First-principles data

clean RuAl(110), ordered monolayer of the carboxylic acid C12H25NO2 (R-COOH → RCOO* + ½ H2, R = 11-aminoundecyl), areal density 3.19 nm⁻², 2-molecule supercell by r2SCAN+rVV10 on rev-vdW-DF2 geometries (remark: not checked against measurements; r2SCAN+rVV10's magnetism here may be an artefact) => ΔE_rxn per molecule (vs uncoated surface + gas, negative if favourable) -2.28 eV, work function of the unfunctionalized surface 4.81 eV
bare AlN(10-10), ordered monolayer of the sulfonic acid C6H6O3S (R-SO3H → RSO3* + H*, R = phenyl, H* on a surface anion), 4.32 molecules per nm², 2 per cell by rev-vdW-DF2 (remark: not checked against measurements) => ΔE_rxn per molecule (vs uncoated surface + gas, negative if favourable) -4.58 eV, area-normalised energy of reaction between the uncoated substrate and the vapour (negative when exothermic) -19.8 eV/nm²
clean Al(111) single-crystal surface, ordered monolayer of the alcohol C4H10O (R-OH → RO* + ½ H2, R = butyl), areal density 4.15 nm⁻², 2-molecule supercell by optB88-vdW on rev-vdW-DF2 geometries (remark: not checked against measurements; a thicker slab binds a little more weakly) => ΔE_rxn per molecule (vs uncoated surface + gas, negative if favourable) -1.56 eV
bare rutile SnO2(110), ordered monolayer of the carboxylic acid C13H26O2 (R-COOH → RCOO* + H*, R = dodecyl, H* on a surface anion), 2.33 molecules per nm², 1 per cell by BEEF-vdW on rev-vdW-DF2 geometries (remark: not checked against measurements; sensitive to the slab's thickness) => ΔE_rxn per molecule (vs uncoated surface + gas, negative if favourable) -2.98 eV